First-principles data

1. monoclinic hafnium oxide, C_O, threefold-coordinated O site, charge state +4, C relaxed off-site into an interstitial–vacancy-like configuration: HSE interatomic distance between C and the 4th nearest of the oxygen atoms neighboring it or its starting position 2.77 Å, radial force constant for the 4th shortest C–O contact (counting O atoms neighbouring C or its unrelaxed site) 0.7 eV/Å², interatomic distance between C and the 5th nearest of the oxygen atoms neighboring it or its starting position 2.83 Å, radial force constant for the 5th shortest C–O contact (counting O atoms neighbouring C or its unrelaxed site) 1.3 eV/Å²
2. gas-phase dissociative ionization e⁻ + Y(SMe)3 → Y(SMe)2 + SMe⁺ + 2 e⁻: B2GP-PLYP-D3(BJ)//ωB97X-D3(BJ) (remark: not checked against measurements) E_th (thermochemical, 0 K) 13.02 eV
3. lone gold adatom on otherwise adsorbate-free β-Si₃N₄(0001): transition-state theory on r2SCAN+rVV10 (remark: this method missed its lab check on barriers; the surface is metastable, as it has a lower form) site-to-site jump frequency per path along the easiest direction at 25 °C 2e-15 s⁻¹, site-to-site jump frequency per path along the easiest direction at 100 °C 6.1e-10 s⁻¹, site-to-site jump frequency per path along the easiest direction at 250 °C 0.0011 s⁻¹, site-to-site jump frequency per path along the easiest direction at 400 °C 3.2 s⁻¹
4. zinc blende aluminum phosphide, Ta_Al: DD-RSH-CAM most positive stable charge state 2 e, lowest stable net charge 0.00 e
5. gaseous SiH3(iPr), name: isopropylsilane: ωB97M-V without VV10//ωB97X-D3(BJ) permanent electric dipole moment 0.87 D
6. B1 Ir3 Sc1 (Pm3̄m), structure optimized with r2SCAN: r2SCAN + Boltzmann transport with a constant mean free path (remark: not checked against measurements) transverse orbital magnetoresistance Δρ/ρ at Bλ = 100 T nm (averaged over three axes) 0.38 %, transverse orbital magnetoresistance Δρ/ρ at Bλ = 1000 T nm (averaged over three axes) 21 %, longitudinal orbital magnetoresistance Δρ/ρ at Bℓ = 100 T nm, averaged over three axes 0.33 %, longitudinal orbital magnetoresistance Δρ/ρ at Bℓ = 1000 T nm, averaged over three axes 18 %
7. amorphous InGaZnO4, O atom (bonded to 2 In and 2 Zn; 2.78 Å from the defect) at interstitial H (charge -1; as H on metal; nearest metals In at 2.1 Å, In at 2.1 Å, Zn at 2.7 Å, Ga at 2.7 Å and In at 2.7 Å): r²SCAN (remark: such values missed their lab check; a learned potential made the glass; usually not the lowest form at this charge; the sign means little, as η is near 1) ¹⁷O NMR quadrupolar coupling parameter C_Q 1.44 MHz, asymmetry parameter η of the electric field gradient tensor 0.98
8. gaseous In(NCO)2⁻, singlet, anion of: bis(isocyanato)indium: ωB97X-D3(BJ) centre-to-ligand In–N distance 2.225 Å, angle between two In–N bonds 92 deg
9. SiCl* ⟶ Cl* + Si* dissociation on the Si-terminated (101̄2) facet of TaSi₂: harmonic transition-state theory on r2SCAN+rVV10//rev-vdW-DF2 (remark: the same calculation in rev-vdW-DF2 missed its lab check on barriers; DFT didn't follow the whole path) log10 of the forward rate constant in s⁻¹ at 200 °C 3.5, log10 of the forward rate constant in s⁻¹ at 300 °C 5.0, log10 of the forward rate constant in s⁻¹ at 400 °C 6.1, log10 of the reverse rate coefficient in s⁻¹ per surface site at 300 °C, for unit coverages of the reacting species 4.5
10. single W adatom on suspended monolayer 1H (trigonal prismatic) MoS₂ with one Mo site occupied by Nb, adsorption minimum, periodically repeated 81-atom sheet: r2SCAN+rVV10 highest occupied eigenvalue aligned to the electrostatic vacuum potential on the atom's side -5.00 eV, LUMO energy relative to the vacuum level on the atom's side -4.54 eV
11. CCHCHC(CH)CHC(ads) → CCHCHCCHC(ads) + CH(ads) on Ru(0001): r2SCAN+rVV10//rev-vdW-DF2 (remark: the same calculation in rev-vdW-DF2 missed its lab check) barrier height from the adsorbed reactant to the transition state 0.71 eV
12. monoclinic zirconia (P2₁/c), (V_Zr + Cl_O) complex, energetically preferred configuration in each charge state: HSE (remark: not checked against measurements) lowest principal value of the force dipole tensor at defect charge q = -1, Fermi level at the top of the valence band (positive when it dilates the crystal) -2.3 eV, median eigenvalue of P_ij for q = -1 and E_F = E_v (positive = lattice expansion) 4.0 eV, elastic dipole tensor, max. principal value (q = -1, E_F at VBM, > 0 for expansion) 8.9 eV
13. vanadium on W's site in free-standing monolayer 2H-WSe₂: rev-vdW-DF2 preferred charge state when the Fermi level lies at the middle of the band gap -1 e
14. cubic diamond (carbon), Feᵢ: r²SCAN Bader charge of the Fe atom in charge state +2 0.87 e, Bader charge of the Fe atom in charge state +1 0.85 e, Bader charge of the Fe atom in charge state 0 0.83 e, Bader charge of the Fe atom in charge state -1 0.74 e, Bader charge of the Fe atom in charge state -2 0.67 e
15. water-solvated [Ti(C₃H₆NO₂)(OH)₃(H₂O)] complex, octahedral, singlet, ligand bound by 1 amine N and 1 carboxyl O; ligand, in any protonation state: β-alaninate: B3LYP-D4/C-PCM with 12 explicit outer waters avg. d(Ti–O_carboxyl) 2.003 Å, average bond distance between Ti and the amine N of the ligand 2.261 Å, average Ti–O(hydroxide) bond length 1.860 Å, average Ti–O_w bond distance 2.196 Å, number of hydrogen bonds donated to outer-sphere water molecules 6, hydrogen-bond number N_HB (donor: outer waters, acceptor: solute) 6
16. the gas-phase reaction cyclo[C(CH3)(SiI3)CHCHCHCH] → cyclo[C(CH2)CHCHCHCH] + SiHI3: RPBE//PBE0-D3(BJ) (remark: the same calculation in ωB97M-V missed its lab check on main-group barriers) activation enthalpy at 298 K (one step) 274.9 kJ mol⁻¹